When the (001) surface of TiGeO4 in P-421m (5.9 Å film) is calculated with DFT-PBEsol, the valence band maximum below the vacuum level is 7.9 eV.
When a substitutional fluorine impurity in a sheet of C (+3.2% in-plane biaxial strain, 1 in 32 substituted) is calculated with HSE03, the valence band maximum below the vacuum level is 5.1 eV.